At the WC level, tetragonal CsKTl₂Se₄ in I422 shows an energy of mixing from KTlSe2 and CsTlSe2 in the I4/mcm structure of 11.26 meV/atom.